First-principles data

Within r2SCAN, HfO2 (space group C2/m) is found to have an electron density of states mass of 3.3 m_e, an effective density of conduction states at 300 K of 1.5e+20 per cm³, a distance to the next conduction band of 0.26 eV, a hole mass of 6.4 m_e, a hole density of states mass of 11 m_e and an effective density of valence states at 300 K of 9.2e+20 per cm³.